Computed values

Formula & Space group & System & Functional & Remark & Result \\
\hline
aluminum oxide (Al$_2$O$_3$) & R$\bar{3}$c & cleavage through a sheet of interstitial H in the (01-12) plane, corundum-type structure, 2.05 H per nm² or 1 per 2 primitive cells of the plane, neutral cell, cut between atomic planes 1.35 Å apart, with O outermost on both sides & r2SCAN meta-GGA & not checked against measurements & W$_{sep}$(with H) − W$_{sep}$(pure) per H atom for rigid cleavage -1.23 eV; σ$_{max}$ of the rigid traction–separation curve 40.0 GPa; peak traction change Δσ$_{max}$/σ$_{max}$,0 relative to the pure crystal -7.2 % \\
the aqueous cleavage of the Si-Si bond of SiH-Si at a corner of a ten-atom cage cut from silicon and capped with H, as on a (111) face (a cluster model of silicon) by F⁻ with NH4⁺ & - & 3 further explicit waters, etchant at 1 mol/L, its parts already together, direct path with no adduct & r²SCAN-D4/SMD//B3LYP-D4 & this method missed its lab check & G$_{rel}$ of the reactant complex (RC) at 25 °C, with the infinitely separated reactants set to zero 28.1 kJ/mol; free energy at 25 °C of the bond-cleaved intermediate with a new group on the centre, relative to the isolated reactants 102.9 kJ/mol; ΔG(TS2, Si–O formation + H transfer) vs. separated reactants at 25 °C 111.6 kJ/mol; G$_{rel}$ of the product complex (25 °C, reference: infinitely separated reactants) 11.8 kJ/mol \\
monoclinic ZrO2 & P21/c & N on O's site next to Nb on Zr's site, charge +1, spin 1/2, on the O site with 3 Zr at a mean 2.09 Å, about C1 symmetry, nucleus: N with 1 Nb at 2.02 Å and 2 Zr at 2.19 to 2.25 Å, part of the defect and with the most spin & HSE06 hybrid DFT & this charge is never the stable one & nitrogen-14 hyperfine interaction tensor eigenvalue closest to zero -17.1 MHz; ¹⁴N principal hyperfine coupling constant (middle by magnitude) -17.7 MHz; largest-magnitude principal value of the ¹⁴N hyperfine tensor 90.9 MHz; core-polarization contribution to the ¹⁴N isotropic hyperfine coupling constant -37.4 MHz \\
clean Ge(100)-p(2×2) with buckled dimers & - & surface Ge atom (bonded to 3 Ge, and to Cl of the adsorbate; 0.6 Å below the adsorbate-free surface's top heavy atom; one of 3 alike) beside reacted GeCl4 (split into Cl2Ge (on Ge) and 2 × Cl (on Ge)), adsorbed at a surface density of 0.78 × 10¹⁴ per cm² & PBEsol ΔSCF on r²SCAN+rVV10 geometries & its lab check passed, but had no case like this; a 3p hole stands in for the 3d one; other products may be lower & E$_B$(Ge 3d5/2) (adsorbate-free surface E$_{vac}$ = 0, calibrated to one experimental line) 34.24 eV; Ge 3d5/2 binding energy shift relative to the substrate peak 0.42 eV \\
wurtzite BeO & P63mc & Li on Be's site next to a vacancy of O, charge -1, atom: O with 3 Be at 1.58 Å and 1 Li at 1.83 Å, 1.8 Å from the defect & r2SCAN meta-GGA & leaves out electrons in basins with no nucleus & ground-state Bader charge of O -1.69 e; O Bader charge variation ΔQ with respect to the perfect lattice 0.03 e \\
bare diamond(100), with symmetric dimers (2×1) & - & etch step CHF3(g) → CF2 (near the surface, with no covalent bond to it) + F (on 1 C) + H (on 1 C) (CHF3 breaking its C-F bond), 1.01 nm² cell & HSE06-D3(BJ)//r²SCAN+rVV10 & not checked against measurements; other bonds change too; r2SCAN+rVV10's magnetism here may be an artefact & forward barrier from the adsorbed state 1.85 eV; energy of the transition state with respect to the infinitely separated reactants 1.67 eV; energy barrier for the reverse reaction 2.35 eV; overall E$_a$ (max. rise from any state to a later state) 1.85 eV \\
Si–N bond cleavage in Si(NH$_2$)$_2$(OH)-NH$_2$ (a silicon nitride cluster model) by HF$_2$⁻ with NH$_4$⁺ in aqueous solution & - & 3 more waters included explicitly, 1 mol dm⁻³ etchant with its components already associated, proceeds associatively & ωB97M-V/SMD//B3LYP-D4 & this method missed its lab check & G$_{rel}$ of the reactant complex (RC) at 25 °C, with the infinitely separated reactants set to zero -4.0 kJ/mol; Gibbs free energy of the first transition state (Si-F bond formation) relative to the separated reactants at 25 °C 17.1 kJ/mol; ΔG of the adduct intermediate with respect to the separate reactants at 25 °C -36.3 kJ/mol; ΔG of TS2 vs. separated reactants (Si–N cleavage, 25 °C) -18.2 kJ/mol; G$_{rel}$ of the product complex (25 °C, reference: infinitely separated reactants) -105.9 kJ/mol \\
acetylacetone (enol) adsorbed on GaN(10-10), with one OH on each top Ga and one H on each top N & - & coverage 1.01 per nm², intact & r²SCAN+rVV10 & - & energy cost of deforming the surface to its adsorbed geometry 0.13 eV; energy cost of distorting the adsorbate from its free geometry to its adsorbed geometry 0.04 eV; ΔE$_{int}$ of the deformed adsorbate and slab -0.94 eV; E$_{ads}$,nl (nonlocal dispersion part of the adsorption energy) -0.38 eV \\
m-HfO$_2$(001) on a-SiO$_2$ & - & O atom (bonded to 4 Hf at 2.14 to 2.31 Å; 2.3 Å from the defect's centre; 5.2 Å into the monoclinic HfO2 from the interface) at an O vacancy (charge +1; spin moment 1 μB; 5.9 Å into the monoclinic HfO2 from the interface) in a stack & HSE06 ΔSCF & atoms' shifts narrowly missed their lab check; one small model of the interface; the mean of any spin-split line & O 1s CLS vs. the average BE in the defect-free m-HfO$_2$ interior 0.74 eV \\
reaction Ru(EtCp)(dmpd)* → Ru(EtCp)* + dmpd* on Ru(0001) precovered with 3.8 NH per nm² & - & 1.59 nm² cell, dmpd: 2,4-dimethylpentadienyl & RPBE//rev-vdW-DF2 & the barrier may be too high, as the path starts above the reactants' lowest state; the path may rise further; only an estimate, as no saddle converged & E$_{TS}$ relative to the gas-phase reactant 3.61 eV \\
β-Si$_3$N$_4$(0001) terminated by 6.0 NH$_2$ and 6.0 NH per nm², dosed with 5.3 HCl per nm² & - & one impact of a neutral 25 eV Ar atom, normal incidence, aim point 0.1 Å from the highest-lying Si, line–atom distances 1.22 Å (H, 4.1 Å above top) and 0.33 Å (H, 3.1 Å above top), 0 K slab & r²SCAN molecular dynamics & not checked against measurements; the total energy wasn't well conserved; one trajectory, not a mean & kinetic energy retained by the reflected argon 3.71 eV; final-to-initial energy ratio of scattered Ar 14.8 %; rotational and vibrational kinetic energy of the NH4 (loose before the impact) ejected from the front (as it comes clear) 0.73 eV; energy along the normal that the NH4 (loose before the impact) ejected from the front lacks to escape 2.71 eV; lateral kinetic energy of the NH4 (loose before the impact) ejected from the front (as it comes clear) 0.33 eV \\
2H-tungsten diselenide & P6$_3$/mmc & $\mathrm{O_{Se}}$–$\mathrm{P_{Se}}$ complex, 2H, measured lattice constants, charge state 0, point group C1 & RPBE & - & mean separation of the defect's oxygen atom from 3 neighbouring tungsten atoms 2.082 Å; mean separation of the defect's phosphorus atom from 3 neighbouring tungsten atoms 2.428 Å \\
cation-codoped polar orthorhombic HfO$_2$ containing Al (6.25% of cation sites) and Mo (3.12% of cation sites) & - & σ = 0, Hf$_{29}$Al$_2$MoO$_{64}$ SQS (one configuration), monodomain, direction 1 = longest axis, direction 3 = +P defined from the fluorite structure & HSE06 hybrid DFT & not checked against measurements & film piezoelectric modulus d33,f under substrate clamping, along c -4.98 pm/V \\
a-HfO$_2$/a-InGaZn$_4$O$_7$ stack & - & added N atom (bonded to 1 Ga at 1.83 Å and 3 Zn at 1.99 to 2.05 Å; 1.9 Å into the amorphous InGaZn4O7 from the interface) at an O vacancy with 2 N in place of 2 O beside it (charge +6; 1.3 Å into the amorphous InGaZn4O7 from the interface) in a stack & PBEsol ΔSCF on HSE06 geometries & atoms' shifts narrowly missed their lab check; one small model of the interface; includes a wider rearrangement of the stack; an unsure alignment; atoms move off their sites; the defect has rebonded away from its first site & N 1s BE vs. amorphous InGaZn$_4$O$_7$ VBM (calibrated to one measured line) 396.09 eV \\
boron nitride (BN) & P6$_3$mc & hexagonal wurtzite, shear plane (10$\bar{1}$0), shear direction [$\bar{1}$2$\bar{1}$0], cell otherwise free to deform & r2SCAN meta-GGA & - & lowest phonon frequency on a small supercell's q-grid at shear strain γ = 21% (zone-center acoustic modes omitted, negative for an unstable mode) 9.81 THz \\
palladium monosilicide (PdSi) & Pnma & free-standing 0.69 nm thick (010) film, 4 atomic layers thick, [001] transport direction, T = 300 K & RPBE on rescaled r²SCAN geometries & not checked against measurements & ballistic conductance per unit width for a Fermi level shift of -0.2 eV 3.08 G₀/nm; ballistic conductance per unit width for a Fermi level shift of -0.1 eV 3.36 G₀/nm; ballistic conductance per unit width for a Fermi level shift of +0.1 eV 3.32 G₀/nm; ballistic conductance per unit width for a Fermi level shift of +0.2 eV 3.63 G₀/nm \\